Computed values

Q: What does DFT (PBEsol) give for w-GaN:Sc with Sc at 41.7% of cation sites ((0001) film, biaxial strain ε = +2%, one Ga28Sc20N48 quasirandom cell, no domain walls) (remark: not checked against measurements)?
A: The piezoelectric tensor element e33 is 2.91 C/m2, the piezoelectric tensor element e31 is -0.51 C/m2, the piezoelectric tensor element e15 is -0.14 C/m2 and the e31,f is -2.92 C/m2.

Q: What does DFT (PBEsol) give for polar orthorhombic (space group No. 29) ZrO2 co-substituted with Gd (6.25% of cation sites) and Sc (6.25% of cation sites) plus compensating O-site vacancies (3.12% of O sites) (zero stress, single Zr28Gd2Sc2O62 SQS, single domain, axis 1 ∥ long axis, axis 3 ∥ P (fluorite reference)) (remark: not checked against measurements; a more distorted form of the stress-free polar phase is lower)?
A: The piezoelectric tensor element e33 is -1.11 C/m2, the piezoelectric tensor element e31 is -0.45 C/m2, the piezoelectric tensor element e32 is -1.50 C/m2, the piezoelectric tensor element e15 is -0.01 C/m2 and the piezoelectric tensor element e24 is 0.78 C/m2.

Task: estimate the DFT (PBEsol) result for w-GaN:La with La at 16.7% of cation sites (unstressed single-domain crystal, disorder represented by a single Ga40La8N48 quasirandom cell) (remark: not checked against measurements).
Answer: piezoelectric tensor element e33 0.97 C/m2, piezoelectric tensor element e31 -0.55 C/m2, piezoelectric tensor element e15 -0.45 C/m2 and e31,f -0.91 C/m2

Q: What does DFT (PBEsol) give for polar orthorhombic (space group No. 29) HfO2 co-substituted with Y (3.12% of cation sites) and Sc (3.12% of cation sites) plus compensating O-site vacancies (1.56% of O sites) (zero stress, single Hf30YScO63 SQS, single domain, axis 1 ∥ long axis, axis 3 ∥ P (fluorite reference)) (remark: not checked against measurements)?
A: The piezoelectric tensor element e33 is -1.21 C/m2, the piezoelectric tensor element e31 is -1.34 C/m2, the piezoelectric tensor element e32 is -1.26 C/m2, the piezoelectric tensor element e15 is -0.19 C/m2 and the piezoelectric tensor element e24 is 0.66 C/m2.

Task: estimate the DFT (r2SCAN) result for w-ZnS:Cd with Cd at 25% of cation sites (unstressed single-domain crystal, disorder represented by a single Zn36Cd12S48 quasirandom cell) (remark: not checked against measurements).
Answer: piezoelectric tensor element e33 0.26 C/m2, piezoelectric tensor element e31 -0.18 C/m2, piezoelectric tensor element e15 -0.14 C/m2 and e31,f -0.27 C/m2

Q: What does DFT (PBEsol) give for wurtzite ZnO with Li on 8.33% of the cation sites and Sc on 8.33% of the cation sites (stress-free, one quasi-random Zn40Li4Sc4O48 cell, single domain) (remark: not checked against measurements)?
A: The piezoelectric tensor element e33 is 1.20 C/m2, the piezoelectric tensor element e31 is -0.67 C/m2, the piezoelectric tensor element e15 is -0.43 C/m2 and the e31,f is -1.39 C/m2.

Task: estimate the DFT-LDA result for polar orthorhombic ZrO2 (space group 29) with cation-site La at 6.25% and compensating O vacancies on 1.56% of the O sublattice ((001) film, -1% biaxial strain, Zr30La2O63 SQS cell, single domain, axis 1 = long axis, axis 3 ∥ P (fluorite reference)) (remark: not checked against measurements).
Answer: piezoelectric tensor element e33 -1.63 C/m2, piezoelectric tensor element e31 -0.74 C/m2, piezoelectric tensor element e32 -1.76 C/m2, piezoelectric tensor element e15 -0.07 C/m2 and piezoelectric tensor element e24 0.82 C/m2

Task: estimate the DFT (r2SCAN) result for Al0.67Sc0.33N (wurtzite), Zn content 8.33% and Hf content 8.33% of cation sites (unstressed single-domain crystal, disorder represented by a single Al24Sc16Hf4Zn4N48 quasirandom cell) (remark: not checked against measurements; functionals disagree widely).
Answer: piezoelectric tensor element e33 3.01 C/m2

Q: What does DFT (PBEsol) give for polar orthorhombic Hf0.5Zr0.5O2 (space group 29) with cation-site Er at 6.25% and compensating O vacancies on 1.56% of the O sublattice ((001) film, 0% biaxial strain, Hf15Zr15Er2O63 SQS cell, single domain, axis 1 = long axis, axis 3 ∥ P (fluorite reference)) (remark: not checked against measurements)?
A: The piezoelectric tensor element e33 is -1.30 C/m2, the piezoelectric tensor element e31 is -1.22 C/m2, the piezoelectric tensor element e32 is -1.46 C/m2, the piezoelectric tensor element e15 is -0.18 C/m2 and the piezoelectric tensor element e24 is 0.69 C/m2.

Q: What does DFT-LDA give for polar orthorhombic ZrO2 (space group 29) with cation-site Ca at 3.12% and compensating O vacancies on 1.56% of the O sublattice ((001) film, -1% biaxial strain, Zr31CaO63 SQS cell, single domain, axis 1 = long axis, axis 3 ∥ P (fluorite reference)) (remark: not checked against measurements)?
A: The piezoelectric tensor element e33 is -1.36 C/m2, the piezoelectric tensor element e31 is -0.44 C/m2, the piezoelectric tensor element e32 is -1.77 C/m2, the piezoelectric tensor element e15 is -0.02 C/m2 and the piezoelectric tensor element e24 is 0.82 C/m2.

Task: estimate the r²SCAN+rVV10 result for w-Zn0.67Mg0.33O with 8.33% Se on the anion sublattice (unstressed single-domain crystal, disorder represented by a single Zn32Mg16O44Se4 quasirandom cell) (remark: not checked against measurements).
Answer: piezoelectric tensor element e33 1.38 C/m2, piezoelectric tensor element e31 -0.58 C/m2, piezoelectric tensor element e15 -0.46 C/m2 and e31,f -1.29 C/m2

Task: estimate the DFT (r2SCAN) result for w-AlN:Sc with Sc at 33.3% of cation sites ((0001) film, biaxial strain ε = +3%, one Al32Sc16N48 quasirandom cell, no domain walls) (remark: not checked against measurements; functionals disagree widely).
Answer: piezoelectric tensor element e33 3.57 C/m2

Task: estimate the hybrid DFT (HSE06) result for w-Al0.67Sc0.33N:Lu with Lu at 16.7% of cation sites (unstressed single-domain crystal, disorder represented by a single Al24Sc16Lu8N48 quasirandom cell) (remark: not checked against measurements).
Answer: piezoelectric tensor element e33 3.10 C/m2, piezoelectric tensor element e31 -0.82 C/m2, piezoelectric tensor element e15 -0.18 C/m2 and e31,f -3.48 C/m2

Task: estimate the r²SCAN+rVV10 result for w-Al0.75Sc0.25N:Y with Y at 8.33% of cation sites ((0001) film, biaxial strain ε = -3%, one Al32Sc12Y4N48 quasirandom cell, no domain walls) (remark: not checked against measurements).
Answer: piezoelectric tensor element e33 1.62 C/m2, piezoelectric tensor element e31 -0.80 C/m2, piezoelectric tensor element e15 -0.55 C/m2 and e31,f -1.57 C/m2

Task: estimate the r²SCAN+rVV10 result for w-ZnO:Mg with Mg at 75% of cation sites (unstressed single-domain crystal, disorder represented by a single Mg36Zn12O48 quasirandom cell) (remark: not checked against measurements).
Answer: piezoelectric tensor element e33 1.74 C/m2, piezoelectric tensor element e31 -0.69 C/m2, piezoelectric tensor element e15 -0.42 C/m2 and e31,f -1.86 C/m2

Task: estimate the DFT (PBEsol) result for polar orthorhombic Hf0.5Zr0.5O2 (space group 29) with cation-site Mg at 3.12% and compensating O vacancies on 1.56% of the O sublattice ((111) film, 0% biaxial strain, Zr16Hf15MgO63 SQS cell, single domain, axis 1 = long axis, axis 3 ∥ P (fluorite reference)) (remark: not checked against measurements).
Answer: piezoelectric tensor element e33 -1.29 C/m2, piezoelectric tensor element e31 -1.39 C/m2, piezoelectric tensor element e32 -1.51 C/m2, piezoelectric tensor element e15 -0.23 C/m2 and piezoelectric tensor element e24 0.71 C/m2

Task: estimate the DFT-LDA result for GaN (wurtzite), Sr content 4.17% and Hf content 4.17% of cation sites (unstressed single-domain crystal, disorder represented by a single Ga44Sr2Hf2N48 quasirandom cell) (remark: not checked against measurements).
Answer: piezoelectric tensor element e33 1.00 C/m2, piezoelectric tensor element e31 -0.47 C/m2, piezoelectric tensor element e15 -0.33 C/m2 and e31,f -0.79 C/m2

Q: What does hybrid DFT (HSE06) give for wurtzite Al0.75Sc0.25N with P on 2.08% of the anion sites (stress-free, one quasi-random Al36Sc12PN47 cell, single domain) (remark: not checked against measurements)?
A: The piezoelectric tensor element e33 is 2.22 C/m2, the piezoelectric tensor element e31 is -0.68 C/m2, the piezoelectric tensor element e15 is -0.24 C/m2 and the e31,f is -1.80 C/m2.

Q: What does DFT (PBEsol) give for w-AlN:Y with Y at 16.7% of cation sites ((0001) film, biaxial strain ε = -1%, one Al40Y8N48 quasirandom cell, no domain walls) (remark: not checked against measurements)?
A: The piezoelectric tensor element e33 is 1.68 C/m2, the piezoelectric tensor element e31 is -0.81 C/m2, the piezoelectric tensor element e15 is -0.49 C/m2 and the e31,f is -1.52 C/m2.

Q: What does DFT (PBEsol) give for wurtzite ZnO with S on 4.17% of the anion sites (stress-free, Zn48O46S2 cell, single domain) (remark: not checked against measurements)?
A: The piezoelectric tensor element e33 is 1.22 C/m2, the piezoelectric tensor element e31 is -0.62 C/m2, the piezoelectric tensor element e15 is -0.48 C/m2 and the e31,f is -1.22 C/m2.

Task: estimate the r²SCAN+rVV10 result for Hf0.5Zr0.5O2, polar orthorhombic phase (Pca21) ((001) film, +3% biaxial strain, Hf16Zr16O64 SQS cell, single domain, axis 1 = long axis, axis 3 ∥ P (fluorite reference)) (remark: not checked against measurements).
Answer: piezoelectric tensor element e33 -2.53 C/m2, piezoelectric tensor element e31 -3.94 C/m2, piezoelectric tensor element e32 -2.31 C/m2, piezoelectric tensor element e15 -0.77 C/m2 and piezoelectric tensor element e24 0.35 C/m2

Task: estimate the DFT (PBEsol) result for GaN (wurtzite), Ca content 16.7% and Si content 16.7% of cation sites ((0001) film, biaxial strain ε = +2%, one Ga32Ca8Si8N48 quasirandom cell, no domain walls) (remark: not checked against measurements).
Answer: piezoelectric tensor element e33 1.13 C/m2, piezoelectric tensor element e31 -0.24 C/m2, piezoelectric tensor element e15 -0.17 C/m2 and e31,f -0.65 C/m2

Task: estimate the DFT (r2SCAN) result for polar orthorhombic (Pca21) ZrO2 with Gd on 12.5% of the cation sites and Ta on 12.5% of the cation sites (stress-free, one quasi-random Zr24Gd4Ta4O64 cell, single domain, axis 1 the long one and 3 along the polarization as counted from fluorite) (remark: not checked against measurements).
Answer: piezoelectric tensor element e33 -2.22 C/m2, piezoelectric tensor element e31 -3.00 C/m2, piezoelectric tensor element e32 -2.32 C/m2, piezoelectric tensor element e15 -0.44 C/m2 and piezoelectric tensor element e24 0.75 C/m2

Task: estimate the hybrid DFT (HSE06) result for hexagonal wurtzite Zn0.67Mg0.33O having Li on 8.33% of its cation sites and compensating vacancies on 4.17% of its O sites (unstressed single-domain crystal, disorder represented by a single Zn28Mg16Li4O46 quasirandom cell) (remark: not checked against measurements).
Answer: piezoelectric tensor element e33 1.33 C/m2, piezoelectric tensor element e31 -0.50 C/m2, piezoelectric tensor element e15 -0.39 C/m2 and e31,f -1.18 C/m2

Q: What does DFT (r2SCAN) give for AlN (wurtzite), Ca content 8.33% and Hf content 8.33% of cation sites ((0001) film, biaxial strain ε = -1%, one Al40Ca4Hf4N48 quasirandom cell, no domain walls) (remark: not checked against measurements)?
A: The piezoelectric tensor element e33 is 1.44 C/m2, the piezoelectric tensor element e31 is -0.66 C/m2, the piezoelectric tensor element e15 is -0.41 C/m2 and the e31,f is -1.21 C/m2.

Q: What does DFT (r2SCAN) give for wurtzite GaN with Ca on 8.33% of the cation sites and Sn on 8.33% of the cation sites (stress-free, one quasi-random Ga40Ca4Sn4N48 cell, single domain) (remark: not checked against measurements)?
A: The piezoelectric tensor element e33 is 0.96 C/m2, the piezoelectric tensor element e31 is -0.44 C/m2, the piezoelectric tensor element e15 is -0.33 C/m2 and the e31,f is -0.74 C/m2.

Task: estimate the DFT (PBEsol) result for AlN (wurtzite), Mg content 8.33% and Zr content 8.33% of cation sites ((0001) film, biaxial strain ε = +3%, one Al40Mg4Zr4N48 quasirandom cell, no domain walls) (remark: not checked against measurements).
Answer: piezoelectric tensor element e33 2.97 C/m2, piezoelectric tensor element e31 -0.58 C/m2, piezoelectric tensor element e15 -0.14 C/m2 and e31,f -2.37 C/m2

Task: estimate the DFT (r2SCAN) result for Sc,Nb-codoped polar orthorhombic HfO2 (Pca2₁) with 12.5% Sc and 12.5% Nb on the cation sites (zero stress, single Hf24Sc4Nb4O64 SQS, single domain, axis 1 ∥ long axis, axis 3 ∥ P (fluorite reference)) (remark: not checked against measurements).
Answer: piezoelectric tensor element e33 -1.36 C/m2, piezoelectric tensor element e31 -2.45 C/m2, piezoelectric tensor element e32 -1.75 C/m2, piezoelectric tensor element e15 -0.43 C/m2 and piezoelectric tensor element e24 0.68 C/m2

Q: What does r²SCAN+rVV10 give for AlN (wurtzite), Li content 16.7% and Ta content 16.7% of cation sites (unstressed single-domain crystal, disorder represented by a single Al32Li8Ta8N48 quasirandom cell) (remark: not checked against measurements; functionals disagree widely)?
A: The piezoelectric tensor element e33 is 3.46 C/m2.

Task: estimate the r²SCAN+rVV10 result for polar orthorhombic (Pca21) ZrO2 with Mg on 3.12% of the cation sites and compensating vacancies on 1.56% of the O sites ((001) film at -3% biaxial strain, one quasi-random Zr31MgO63 cell, single domain, axis 1 the long one and 3 along the polarization as counted from fluorite) (remark: not checked against measurements; functionals disagree widely).
Answer: piezoelectric tensor element e33 -0.28 C/m2

Q: What does DFT (r2SCAN) give for polar orthorhombic HfO2 (space group 29) with cation-site Y at 6.25% and compensating O vacancies on 1.56% of the O sublattice ((111) film, +3% biaxial strain, Hf30Y2O63 SQS cell, single domain, axis 1 = long axis, axis 3 ∥ P (fluorite reference)) (remark: not checked against measurements; functionals disagree widely)?
A: The piezoelectric tensor element e33 is -2.96 C/m2.

Q: What does r²SCAN+rVV10 give for wurtzite AlN with Li on 4.17% of the cation sites and Si on 8.33% of the cation sites (stress-free, one quasi-random Al42Si4Li2N48 cell, single domain) (remark: not checked against measurements)?
A: The piezoelectric tensor element e33 is 1.49 C/m2, the piezoelectric tensor element e31 is -0.57 C/m2, the piezoelectric tensor element e15 is -0.30 C/m2 and the e31,f is -0.99 C/m2.